Calculated properties

r2SCAN meta-GGA run on tetragonal CaMgSn2Al (I-4m2), in the CaMgGa2Al lattice finished: average nearest-neighbor distance ⟨dNN⟩ = 2.762 angstrom, average Sn-site bond length (5 nearest neighbors) = 2.630 angstrom
r2SCAN meta-GGA run on Pb2NbO4 (I4/mmm), on the lattice of Ba2NbO4 finished: average nearest-neighbor distance ⟨dNN⟩ = 2.181 angstrom, average Pb-site bond length (9 nearest neighbors) = 2.883 angstrom
r2SCAN meta-GGA run on Ga7N2P2As3 (R3m), +1.2% shear strain between [0001] and [1-100] finished: average nearest-neighbor distance ⟨dNN⟩ = 2.212 angstrom, min. As–1NN distance = 2.358 angstrom, longest As–neighbour distance in the first coordination sphere = 2.440 angstrom
DFT (PBEsol) run on monoclinic Co4Ni3Cu (P2/m), in the Co4Ni3Ag lattice finished: average nearest-neighbor distance ⟨dNN⟩ = 2.479 angstrom, average Cu-site bond length (12 nearest neighbors) = 2.527 angstrom
r2SCAN meta-GGA run on Ti2SSe3, two-dimensional structure, in the Sn2SSe3 lattice finished: average nearest-neighbor distance ⟨dNN⟩ = 2.498 angstrom, distance between the outermost atomic planes = 2.840 angstrom, average Ti-site bond length (6 nearest neighbors) = 2.590 angstrom
r2SCAN meta-GGA run on trigonal Sc2Ti3N4 (P-3m1), +2% equibiaxial strain in (0001), other strain components zero finished: average nearest-neighbor distance ⟨dNN⟩ = 2.164 angstrom, min. Ti–1NN distance = 2.123 angstrom, longest Ti–neighbour distance in the first coordination sphere = 2.160 angstrom
r2SCAN meta-GGA run on Au2SnSb2 (R-3m), +3% biaxial strain in the (0001) plane, other dimensions held finished: average nearest-neighbor distance ⟨dNN⟩ = 2.910 angstrom, min. Sb–1NN distance = 2.921 angstrom, longest Sb–neighbour distance in the first coordination sphere = 3.110 angstrom
DFT (PBEsol) run on tetragonal LuNi2Ge2 (I4/mmm), in the UNi2Ge2 lattice finished: average nearest-neighbor distance ⟨dNN⟩ = 2.475 angstrom, average Lu-site bond length (16 nearest neighbors) = 3.105 angstrom
r2SCAN meta-GGA run on monoclinic AuAl (P21/m), uniaxially strained by +1.5% along [001], zero transverse strain finished: average nearest-neighbor distance ⟨dNN⟩ = 2.609 angstrom, min. Au–1NN distance = 2.596 angstrom, longest Au–neighbour distance in the first coordination sphere = 3.332 angstrom
r2SCAN meta-GGA run on monoclinic HfTi3Se8 (C2/m), +1.5% equibiaxial strain in (001), other strain components zero finished: average nearest-neighbor distance ⟨dNN⟩ = 2.535 angstrom, min. Se–1NN distance = 2.524 angstrom, longest Se–neighbour distance in the first coordination sphere = 2.707 angstrom
r2SCAN meta-GGA run on CrB-type niobium monoboride, +2.25% equibiaxial strain in (001), other strain components zero finished: average nearest-neighbor distance ⟨dNN⟩ = 2.161 angstrom, min. B–1NN distance = 1.879 angstrom, longest B–neighbour distance in the first coordination sphere = 1.879 angstrom
DFT (PBEsol) run on hexagonal Pd5Pt (P-62m), in the Pd5Ni lattice finished: average nearest-neighbor distance ⟨dNN⟩ = 2.692 angstrom, average Pt-site bond length (12 nearest neighbors) = 2.706 angstrom
r2SCAN meta-GGA run on trigonal Rh2Al2Sn (P-3m1), in the Rh2In2Sn lattice finished: average nearest-neighbor distance ⟨dNN⟩ = 2.630 angstrom, average Al-site bond length (11 nearest neighbors) = 2.975 angstrom
HSE06 hybrid DFT run on RbLiH2Br2Cl2 (C2), +2.4% uniaxial strain along [010], other dimensions held finished: average nearest-neighbor distance ⟨dNN⟩ = 1.932 angstrom, min. Li–1NN distance = 2.488 angstrom, longest Li–neighbour distance in the first coordination sphere = 2.525 angstrom
DFT (PBEsol) run on Cr5Co (Cmmm), on the lattice of V5Co finished: average nearest-neighbor distance ⟨dNN⟩ = 2.481 angstrom, first-shell ⟨d⟩ at the Cr site = 2.609 angstrom
r2SCAN meta-GGA run on orthorhombic TiPt3Al5 (Imm2), uniaxially strained by +3% along [100], zero transverse strain finished: average nearest-neighbor distance ⟨dNN⟩ = 2.576 angstrom, min. Ti–1NN distance = 2.574 angstrom, longest Ti–neighbour distance in the first coordination sphere = 2.606 angstrom
HSE06 hybrid DFT run on monoclinic CaNb2S6 (C2/m), uniaxially strained by -3% along [100], zero transverse strain finished: average nearest-neighbor distance ⟨dNN⟩ = 2.346 angstrom, min. Nb–1NN distance = 2.240 angstrom, longest Nb–neighbour distance in the first coordination sphere = 2.753 angstrom
r2SCAN meta-GGA run on tetragonal Nb3Au2 (I4/mmm), uniaxially strained by +3% along [001], zero transverse strain finished: average nearest-neighbor distance ⟨dNN⟩ = 2.864 angstrom, min. Au–1NN distance = 2.864 angstrom, longest Au–neighbour distance in the first coordination sphere = 3.400 angstrom
r2SCAN meta-GGA run on monoclinic Ag2CaCl4 (C2/m), in the Ag2CaBr4 lattice finished: average nearest-neighbor distance ⟨dNN⟩ = 2.628 angstrom, first-shell ⟨d⟩ at the Cl site = 2.776 angstrom
r2SCAN meta-GGA run on orthorhombic In2Te (Fmm2), +3.6% shear, axes [100] and [010] finished: average nearest-neighbor distance ⟨dNN⟩ = 3.086 angstrom, min. In–1NN distance = 3.086 angstrom, longest In–neighbour distance in the first coordination sphere = 3.241 angstrom
HSE06 hybrid DFT run on tetragonal strontium metatantalate (P4/mmm), +2% equibiaxial strain in (001), other strain components zero finished: average nearest-neighbor distance ⟨dNN⟩ = 2.067 angstrom, min. Ta–1NN distance = 1.917 angstrom, longest Ta–neighbour distance in the first coordination sphere = 2.062 angstrom
rev-vdW-DF2 run on Li2Al2Se3Te (Pm), on the lattice of In2Al2Se3Te finished: average nearest-neighbor distance ⟨dNN⟩ = 2.430 angstrom, average Li-site bond length (4 nearest neighbors) = 2.918 angstrom
r2SCAN meta-GGA run on hexagonal PtTe (P63/mmc), in the MgTe lattice finished: average nearest-neighbor distance ⟨dNN⟩ = 2.972 angstrom, average Pt-site bond length (6 nearest neighbors) = 2.972 angstrom
HSE06 hybrid DFT run on monoclinic Ga5P3As2 (C2), +3.38% shear, axes [010] and [001] finished: average nearest-neighbor distance ⟨dNN⟩ = 2.376 angstrom, min. As–1NN distance = 2.435 angstrom, longest As–neighbour distance in the first coordination sphere = 2.470 angstrom
DFT (PBEsol) run on cubic NbCo4Pt (F-43m), +3% equibiaxial strain in (001), other strain components zero finished: average nearest-neighbor distance ⟨dNN⟩ = 2.490 angstrom, min. Co–1NN distance = 2.358 angstrom, longest Co–neighbour distance in the first coordination sphere = 2.418 angstrom
r2SCAN+D3(BJ) run on orthorhombic lutetium sulfide (Pnma), in the Bi2S3 lattice finished: average nearest-neighbor distance ⟨dNN⟩ = 2.696 angstrom, average Lu-site bond length (7 nearest neighbors) = 2.930 angstrom
DFT (PBEsol) run on monoclinic Y4PdO7 (C2/m), in the La4PdO7 lattice finished: average nearest-neighbor distance ⟨dNN⟩ = 2.171 angstrom, first-shell ⟨d⟩ at the Y site = 2.549 angstrom
DFT (PBEsol) run on GaAlAs2 (P-4m2), +1.8% shear strain between [100] and [001] finished: average nearest-neighbor distance ⟨dNN⟩ = 2.445 angstrom, min. As–1NN distance = 2.442 angstrom, longest As–neighbour distance in the first coordination sphere = 2.465 angstrom
DFT (PBEsol) run on monoclinic NbPdNi2Si4 (Pm), in the HfPdNi2Si4 lattice finished: average nearest-neighbor distance ⟨dNN⟩ = 2.363 angstrom, average Nb-site bond length (14 nearest neighbors) = 2.839 angstrom
r2SCAN meta-GGA run on orthorhombic Ag7In (Fmmm), in the Ag7Al lattice finished: average nearest-neighbor distance ⟨dNN⟩ = 2.860 angstrom, average In-site bond length (12 nearest neighbors) = 2.892 angstrom
r2SCAN meta-GGA run on monoclinic Pt2Ni3Al5 (P2/m), uniaxially strained by +2.4% along [001], zero transverse strain finished: average nearest-neighbor distance ⟨dNN⟩ = 2.534 angstrom, min. Pt–1NN distance = 2.586 angstrom, longest Pt–neighbour distance in the first coordination sphere = 3.059 angstrom
r2SCAN meta-GGA run on hexagonal FeRh3 (P63/mmc), in the NbRh3 lattice finished: average nearest-neighbor distance ⟨dNN⟩ = 2.714 angstrom, average Fe-site bond length (12 nearest neighbors) = 2.732 angstrom